## the gas-phase dissociative ionization e⁻ + SiMe(NH2)2 → Si(NH2)2⁺ + CH3 + 2 e⁻
B2GP-PLYP-D3(BJ)//ωB97X-D3(BJ) results
remark: not checked against measurements
0 K thermochemical threshold energy: 9.75 eV

## RhH(PF$_{3}$)$_{3}$* → Rh(PF$_{3}$)$_{3}$* + H* on Al/Rh-terminated RhAl(110)
rev-vdW-DF2 results
remark: this method puts whole depositions too far uphill
Δ$_{r}$E for separately adsorbed species: -0.17 eV

## aqueous-phase reaction of Ge(OH)$_{3}$-OH with F⁻ that breaks the Ge–O bond, 3 additional explicit water molecules, 1 M etchant, associative mechanism
PBE0-D3(BJ)/SMD//B3LYP-D4 results
remark: this method missed its lab check
ΔG of the reactant complex vs. separated reactants (25 °C): 11.5 kJ mol⁻¹
first transition-state free energy referenced to the reactants at infinite separation (germanium–fluorine bond formation, 25 °C): 28.7 kJ mol⁻¹
Gibbs energy change from the separated reactants to the first intermediate (adduct) at 25 °C: 15.0 kJ mol⁻¹
Gibbs energy ΔG of the 2nd intermediate (addition complex) relative to the infinitely separated reactants at 25 °C: 66.6 kJ mol⁻¹
Gibbs energy of the third activated complex (breaking of the Ge-O bond and transfer of H) minus that of the separated reactants at 25 °C: 66.5 kJ mol⁻¹
G(product complex) − G(separated reactants) at 25 °C: 14.2 kJ mol⁻¹

## dissociation of adsorbed CH$_{2}$CNCH$_{2}$ into adsorbed CH$_{2}$NC and CH$_{2}$ on the Si-terminated CoSi$_{2}$(111) surface
RPBE//rev-vdW-DF2 results
transition-state energy relative to the adsorbed reactant: 0.63 eV